Simulation summary

Compound  System  Theory  Remark  ¹⁷O QCC (C_Q) [MHz]  Quadrupolar asymmetry
non-crystalline InGaZnO4 formed by cooling at 3 kelvin per picosecond  O atom (bonded to 2 In and 2 Ga; 3.41 Å from the defect) at an O vacancy (charge +2; the missing O was bonded to 1 In, 1 Ga and 2 Zn; nearest metals Ga at 1.9 Å, In at 2.1 Å, Zn at 2.5 Å, Zn at 2.5 Å and In at 3.7 Å)  r2SCAN meta-GGA  such values missed their lab check; a learned potential made the glass  -2.31  0.27